Computed values

| Formula | Symmetry | System | Method | Remark | Total spin magnetic moment of the cell [Bohr magnetons] | Maximum local spin moment [Bohr magnetons] |
|---|---|---|---|---|---|---|
| Hf3TiVN5 | R3m | neutral V-on-Ti antisite, 40-atom cell | HSEsol | doubtful: the cells may be in different spin or electronic states, so their differences needn't come from the stated change | 8.165 | 1.814 |